the reaction RhH(CO)4(g) → Rh(s) + 4 CO(g) + 1/2 H2(g) by optB88-vdW//rev-vdW-DF2 (remark: this method missed its lab check, putting depositions too far uphill) -> ΔE_rxn (electronic) 2.16 eV, Gibbs reaction energy at 200 °C, all gases at 1 bar each -0.24 eV, Gibbs reaction energy at 300 °C, all gases at 1 bar each -0.69 eV, Gibbs reaction energy at 400 °C, all gases at 1 bar each -1.14 eV
the reaction 1/2 [RuF5]2(g) + 3/4 Si3H8(g) → RuSi(s) + 5/4 SiF4(g) + 3 H2(g) by rev-vdW-DF2 (remark: this method missed its lab check, putting depositions too far uphill) -> ΔE_rxn (electronic) -11.42 eV, Gibbs reaction energy at 200 °C, all gases at 1 bar each -12.98 eV, Gibbs reaction energy at 300 °C, all gases at 1 bar each -13.28 eV, Gibbs reaction energy at 400 °C, all gases at 1 bar each -13.58 eV